DFT results

* hexagonal Al3La (space group P6_3/mmc, hexagonal): r2SCAN interband ε2 (3 eV) 18, interband ε2 (5 eV) 6.8
* PdCu5 (space group C2/m): r2SCAN shear modulus 53.6 GPa, Young's modulus 145 GPa, Poisson ratio 0.36, density 9.72 g/cm³, hydrostatic bulk modulus 167 GPa, universal anisotropy index 1.7
* C8H23AgN2O5 (space group P-1): r²SCAN+rVV10 elastic constant (C11) 22.3 GPa, elastic constant (C12) 11.0 GPa, elastic constant (C13) 17.0 GPa, elastic constant (C22) 19.3 GPa, elastic constant (C23) 16.7 GPa, elastic constant (C33) 32.5 GPa
* orthorhombic Ga3AgSc2 (space group Pmm2, orthorhombic): r2SCAN electrons per atom (filled shells, Sc 3d) 1.9, band centre from the Fermi level (filled shells, Sc 3d) -1.80 eV, electrons per atom (filled shells, Ag 4d) 9.7, band centre from the Fermi level (filled shells, Ag 4d) -5.55 eV, electrons per atom (filled shells, Ga 4s) 1.1, band centre from the Fermi level (filled shells, Ga 4s) -6.92 eV
* monoclinic Pd2Sr3As4 (space group C2/m, monoclinic): r2SCAN (remark: metallic, and in good metals electrons carry most of the heat) bulk over shear modulus 1.95, longitudinal sound speed 4.29 km/s, transverse sound speed 2.37 km/s, mean sound speed 2.64 km/s, Debye temperature 273 K, minimum lattice thermal conductivity 0.61 W/(m K)
* orthorhombic ScAuSrTe3 (space group Pnma, orthorhombic): r²SCAN+rVV10 volume 29 Å³/atom
* orthorhombic Au5Cs7O2 (space group Immm, orthorhombic): r2SCAN electrons per atom (filled shells, Cs 5p) 5.9, band centre from the valence band top (filled shells, Cs 5p) -9.12 eV, electrons per atom (filled shells, Au 5d) 9.8, band centre from the valence band top (filled shells, Au 5d) -2.93 eV, electrons per atom (filled shells, O 2p) 5.3, band centre from the valence band top (filled shells, O 2p) -1.75 eV
* monoclinic W4U4Li2O25 (space group C2/c, monoclinic): HSE06 calculated least direct gap 3.95 eV, calculated band gap with spin-orbit coupling 3.51 eV